Computed values

Formula  System  Theory  Remark  Result
phosphorus–krypton neutral-atom pair in isolation  lowest state found, impact parameter b = 0, vs. E<sub>cm</sub>  scalar-relativistic ωB97M-V  not checked against measurements  r<sub>min</sub> at 1 eV 2.559 angstrom; r<sub>min</sub> at 3 eV 1.982 angstrom; r<sub>min</sub> at 10 eV 1.618 angstrom; r<sub>min</sub> at 30 eV 1.337 angstrom; r<sub>min</sub> at 100 eV 1.033 angstrom; r<sub>min</sub> at 300 eV 0.751 angstrom
manganese–bromine neutral-atom pair in isolation  lowest state found, impact parameter b = 0, vs. E<sub>cm</sub>  scalar-relativistic MP2  not checked against measurements; less sure, as one determinant describes the pair poorly  r<sub>min</sub> at 1 eV 1.783 angstrom; r<sub>min</sub> at 3 eV 1.698 angstrom; r<sub>min</sub> at 100 eV 1.019 angstrom
nickel–arsenic neutral-atom pair in isolation  lowest state found, impact parameter b = 0, vs. E<sub>cm</sub>  scalar-relativistic LDA  not checked against measurements  r<sub>min</sub> at 1 eV 1.568 angstrom; r<sub>min</sub> at 3 eV 1.512 angstrom; r<sub>min</sub> at 10 eV 1.386 angstrom; r<sub>min</sub> at 30 eV 1.211 angstrom; r<sub>min</sub> at 100 eV 0.988 angstrom; r<sub>min</sub> at 300 eV 0.783 angstrom
manganese–iridium neutral-atom pair in isolation  lowest state found, impact parameter b = 0, vs. E<sub>cm</sub>  scalar-relativistic CCSD(T)  not checked against measurements; lacks spin-orbit coupling, which matters here  r<sub>min</sub> at 10 eV 1.494 angstrom; r<sub>min</sub> at 30 eV 1.294 angstrom; r<sub>min</sub> at 100 eV 1.066 angstrom
aluminum–silver neutral-atom pair in isolation  lowest state found, impact parameter b = 0, vs. E<sub>cm</sub>  scalar-relativistic CCSD(T)  not checked against measurements  r<sub>min</sub> at 1 eV 1.806 angstrom; r<sub>min</sub> at 3 eV 1.695 angstrom; r<sub>min</sub> at 10 eV 1.492 angstrom; r<sub>min</sub> at 30 eV 1.260 angstrom; r<sub>min</sub> at 100 eV 1.003 angstrom; r<sub>min</sub> at 300 eV 0.765 angstrom
an isolated pair of neutral Cs and Au atoms  lowest electronic state found, head-on collision, by centre-of-mass energy  scalar-relativistic CCSD(T)  not checked against measurements  r<sub>min</sub> at 3000 eV 0.574 angstrom
neon–nickel neutral-atom pair in isolation  lowest state found, impact parameter b = 0, vs. E<sub>cm</sub>  scalar-relativistic Hartree-Fock  not checked against measurements  r<sub>min</sub> at 1 eV 2.043 angstrom; r<sub>min</sub> at 3 eV 1.634 angstrom; r<sub>min</sub> at 10 eV 1.330 angstrom; r<sub>min</sub> at 30 eV 1.087 angstrom; r<sub>min</sub> at 100 eV 0.830 angstrom; r<sub>min</sub> at 300 eV 0.601 angstrom
lithium–tantalum neutral-atom pair in isolation  lowest state found, impact parameter b = 0, vs. E<sub>cm</sub>  scalar-relativistic r²SCAN  not checked against measurements; lacks spin-orbit coupling, which matters here  r<sub>min</sub> at 1 eV 1.793 angstrom; r<sub>min</sub> at 3 eV 1.593 angstrom; r<sub>min</sub> at 10 eV 1.253 angstrom; r<sub>min</sub> at 30 eV 1.000 angstrom; r<sub>min</sub> at 100 eV 0.740 angstrom
antimony–tantalum neutral-atom pair in isolation  lowest state found, impact parameter b = 0, vs. E<sub>cm</sub>  scalar-relativistic PBE0  not checked against measurements  r<sub>min</sub> at 300 eV 0.989 angstrom; r<sub>min</sub> at 1000 eV 0.740 angstrom; r<sub>min</sub> at 3000 eV 0.546 angstrom
manganese–hafnium neutral-atom pair in isolation  lowest state found, impact parameter b = 0, vs. E<sub>cm</sub>  scalar-relativistic Hartree-Fock  not checked against measurements; lacks spin-orbit coupling, which matters here  r<sub>min</sub> at 10 eV 1.650 angstrom; r<sub>min</sub> at 30 eV 1.330 angstrom; r<sub>min</sub> at 100 eV 1.051 angstrom
homonuclear pair of neutral scandium atoms in isolation  lowest state found, impact parameter b = 0, vs. E<sub>cm</sub>  scalar-relativistic CCSD(T)  not checked against measurements  r<sub>min</sub> at 1 eV 1.963 angstrom; r<sub>min</sub> at 3 eV 1.746 angstrom; r<sub>min</sub> at 10 eV 1.501 angstrom; r<sub>min</sub> at 30 eV 1.243 angstrom; r<sub>min</sub> at 100 eV 0.946 angstrom; r<sub>min</sub> at 300 eV 0.713 angstrom
sodium–thallium neutral-atom pair in isolation  lowest state found, impact parameter b = 0, vs. E<sub>cm</sub>  scalar-relativistic CCSD(T)  not checked against measurements; lacks spin-orbit coupling, which matters here  r<sub>min</sub> at 1 eV 2.215 angstrom; r<sub>min</sub> at 3 eV 1.958 angstrom; r<sub>min</sub> at 10 eV 1.619 angstrom; r<sub>min</sub> at 30 eV 1.327 angstrom; r<sub>min</sub> at 100 eV 1.041 angstrom
phosphorus–gold neutral-atom pair in isolation  lowest state found, impact parameter b = 0, vs. E<sub>cm</sub>  scalar-relativistic CCSD(T)  not checked against measurements  r<sub>min</sub> at 1000 eV 0.588 angstrom
an isolated pair of neutral In and Ba atoms  lowest electronic state found, head-on collision, by centre-of-mass energy  scalar-relativistic CCSD(T)  not checked against measurements  r<sub>min</sub> at 1 eV 2.561 angstrom; r<sub>min</sub> at 3 eV 2.313 angstrom; r<sub>min</sub> at 10 eV 1.958 angstrom; r<sub>min</sub> at 30 eV 1.626 angstrom; r<sub>min</sub> at 100 eV 1.279 angstrom; r<sub>min</sub> at 300 eV 1.007 angstrom
antimony–cesium neutral-atom pair in isolation  lowest state found, impact parameter b = 0, vs. E<sub>cm</sub>  scalar-relativistic Hartree-Fock  not checked against measurements  r<sub>min</sub> at 1 eV 2.801 angstrom; r<sub>min</sub> at 3 eV 2.486 angstrom; r<sub>min</sub> at 10 eV 2.032 angstrom; r<sub>min</sub> at 30 eV 1.686 angstrom; r<sub>min</sub> at 100 eV 1.324 angstrom; r<sub>min</sub> at 300 eV 1.028 angstrom
calcium–rhenium neutral-atom pair in isolation  lowest state found, impact parameter b = 0, vs. E<sub>cm</sub>  scalar-relativistic PBE0  not checked against measurements  r<sub>min</sub> at 300 eV 0.843 angstrom; r<sub>min</sub> at 1000 eV 0.615 angstrom; r<sub>min</sub> at 3000 eV 0.4372 angstrom
an isolated pair of neutral Y and Ru atoms  lowest electronic state found, head-on collision, by centre-of-mass energy  scalar-relativistic PBE0  not checked against measurements  r<sub>min</sub> at 1 eV 1.657 angstrom; r<sub>min</sub> at 3 eV 1.607 angstrom; r<sub>min</sub> at 10 eV 1.495 angstrom; r<sub>min</sub> at 30 eV 1.335 angstrom; r<sub>min</sub> at 100 eV 1.115 angstrom; r<sub>min</sub> at 300 eV 0.903 angstrom
magnesium–silver neutral-atom pair in isolation  lowest state found, impact parameter b = 0, vs. E<sub>cm</sub>  scalar-relativistic r²SCAN  not checked against measurements  r<sub>min</sub> at 1000 eV 0.514 angstrom; r<sub>min</sub> at 3000 eV 0.3438 angstrom
an isolated pair of neutral H and Ne atoms  lowest electronic state found, head-on collision, by centre-of-mass energy  scalar-relativistic LDA  not checked against measurements  r<sub>min</sub> at 1 eV 1.328 angstrom; r<sub>min</sub> at 3 eV 0.990 angstrom; r<sub>min</sub> at 10 eV 0.659 angstrom; r<sub>min</sub> at 30 eV 0.4723 angstrom; r<sub>min</sub> at 100 eV 0.3111 angstrom; r<sub>min</sub> at 300 eV 0.1885 angstrom
an isolated pair of neutral Ge and Au atoms  lowest electronic state found, head-on collision, by centre-of-mass energy  scalar-relativistic PBE0  not checked against measurements  r<sub>min</sub> at 1 eV 1.825 angstrom; r<sub>min</sub> at 3 eV 1.748 angstrom; r<sub>min</sub> at 10 eV 1.596 angstrom; r<sub>min</sub> at 30 eV 1.399 angstrom; r<sub>min</sub> at 100 eV 1.152 angstrom; r<sub>min</sub> at 300 eV 0.917 angstrom
zinc–technetium neutral-atom pair in isolation  lowest state found, impact parameter b = 0, vs. E<sub>cm</sub>  scalar-relativistic MP2  not checked against measurements  r<sub>min</sub> at 1 eV 2.078 angstrom; r<sub>min</sub> at 3 eV 1.852 angstrom; r<sub>min</sub> at 10 eV 1.593 angstrom; r<sub>min</sub> at 30 eV 1.340 angstrom; r<sub>min</sub> at 100 eV 1.063 angstrom; r<sub>min</sub> at 300 eV 0.827 angstrom
xenon–hafnium neutral-atom pair in isolation  lowest state found, impact parameter b = 0, vs. E<sub>cm</sub>  scalar-relativistic PBE0  not checked against measurements; lacks spin-orbit coupling, which matters here  r<sub>min</sub> at 1 eV 2.580 angstrom; r<sub>min</sub> at 3 eV 2.272 angstrom; r<sub>min</sub> at 10 eV 1.936 angstrom; r<sub>min</sub> at 30 eV 1.623 angstrom; r<sub>min</sub> at 100 eV 1.289 angstrom
an isolated pair of neutral V and Cu atoms  lowest electronic state found, head-on collision, by centre-of-mass energy  scalar-relativistic r²SCAN  not checked against measurements  r<sub>min</sub> at 1000 eV 0.518 angstrom; r<sub>min</sub> at 3000 eV 0.3594 angstrom
molybdenum–thallium neutral-atom pair in isolation  lowest state found, impact parameter b = 0, vs. E<sub>cm</sub>  scalar-relativistic PBE0  not checked against measurements  r<sub>min</sub> at 300 eV 0.987 angstrom; r<sub>min</sub> at 1000 eV 0.742 angstrom; r<sub>min</sub> at 3000 eV 0.541 angstrom
an isolated pair of neutral Ni and Pt atoms  lowest electronic state found, head-on collision, by centre-of-mass energy  scalar-relativistic r²SCAN  not checked against measurements; lacks spin-orbit coupling, which matters here  r<sub>min</sub> at 1 eV 1.713 angstrom; r<sub>min</sub> at 3 eV 1.652 angstrom; r<sub>min</sub> at 10 eV 1.514 angstrom; r<sub>min</sub> at 30 eV 1.326 angstrom; r<sub>min</sub> at 100 eV 1.087 angstrom
magnesium–phosphorus neutral-atom pair in isolation  lowest state found, impact parameter b = 0, vs. E<sub>cm</sub>  scalar-relativistic MP2  not checked against measurements; less sure, as one determinant describes the pair poorly  r<sub>min</sub> at 1 eV 1.976 angstrom
an isolated pair of neutral P and Sc atoms  lowest electronic state found, head-on collision, by centre-of-mass energy  scalar-relativistic MP2  not checked against measurements  r<sub>min</sub> at 1 eV 1.707 angstrom; r<sub>min</sub> at 3 eV 1.635 angstrom; r<sub>min</sub> at 10 eV 1.443 angstrom; r<sub>min</sub> at 30 eV 1.199 angstrom; r<sub>min</sub> at 100 eV 0.939 angstrom; r<sub>min</sub> at 300 eV 0.688 angstrom
an isolated pair of neutral O and Hg atoms  lowest electronic state found, head-on collision, by centre-of-mass energy  scalar-relativistic ωB97M-V  not checked against measurements  r<sub>min</sub> at 1000 eV 0.4983 angstrom; r<sub>min</sub> at 3000 eV 0.336 angstrom
an isolated pair of neutral F and Sr atoms  lowest electronic state found, head-on collision, by centre-of-mass energy  scalar-relativistic ωB97M-V  not checked against measurements  r<sub>min</sub> at 1000 eV 0.4438 angstrom; r<sub>min</sub> at 3000 eV 0.2896 angstrom
potassium–nickel neutral-atom pair in isolation  lowest state found, impact parameter b = 0, vs. E<sub>cm</sub>  scalar-relativistic r²SCAN  not checked against measurements  r<sub>min</sub> at 1 eV 1.733 angstrom; r<sub>min</sub> at 3 eV 1.569 angstrom; r<sub>min</sub> at 10 eV 1.366 angstrom; r<sub>min</sub> at 30 eV 1.155 angstrom; r<sub>min</sub> at 100 eV 0.904 angstrom; r<sub>min</sub> at 300 eV 0.696 angstrom
krypton–lanthanum neutral-atom pair in isolation  lowest state found, impact parameter b = 0, vs. E<sub>cm</sub>  scalar-relativistic ωB97M-V  not checked against measurements  r<sub>min</sub> at 1 eV 2.579 angstrom; r<sub>min</sub> at 3 eV 2.288 angstrom; r<sub>min</sub> at 10 eV 1.939 angstrom; r<sub>min</sub> at 30 eV 1.614 angstrom; r<sub>min</sub> at 100 eV 1.263 angstrom; r<sub>min</sub> at 300 eV 0.959 angstrom
bromine–ruthenium neutral-atom pair in isolation  lowest state found, impact parameter b = 0, vs. E<sub>cm</sub>  scalar-relativistic LDA  not checked against measurements  r<sub>min</sub> at 1 eV 1.738 angstrom; r<sub>min</sub> at 3 eV 1.682 angstrom; r<sub>min</sub> at 10 eV 1.549 angstrom; r<sub>min</sub> at 30 eV 1.360 angstrom; r<sub>min</sub> at 100 eV 1.117 angstrom; r<sub>min</sub> at 300 eV 0.886 angstrom